| Crystal | Symmetry | Method | E_f [eV/atom] |
|---|---|---|---|
| RbPuO4 | P21/c | r2SCAN+U | -2.35 |
| C8H22N2O7 | P21 | r2SCAN+rVV10 | -0.58 |